DFT results

We ran r²SCAN+rVV10 on Mg3MnSe4 [P-4m2] and found that its bulk modulus is 52 GPa. When F17 Mn6 Rb5 [Cmmm, no. 65] is calculated with r²SCAN+U, the net magnetic moment is 0.0 μB/atom. We ran GGA-PBE on Br4 Cu1 Ga1 [I-4, no. 82] and found that its density is 3.74 g/cm³, its energy above competing phases is -38 meV/atom and its cohesive energy is 2.62 eV/atom. We ran r²SCAN on Cu1 H4 Ni2 O10 P2 [P2<sub>1</sub>/c, no. 14] and found that its volume is 9 Å³/atom. When Ce1 O6 Ta2 [C2/m, no. 12] is calculated with GGA-PBE, the net magnetic moment is 0.1 μB/atom. We ran r²SCAN+rVV10 on B2 Pd1 S4 [I4/m, no. 87] and found that its volume is 16 Å³/atom. When TlAuPSe3 [C2/m] is calculated with GGA-PBE, the calculated least direct gap is 0.88 eV. We ran r²SCAN on Be2 Fe6 Ru1 [R-3, no. 148] and found that its volume is 11 Å³/atom.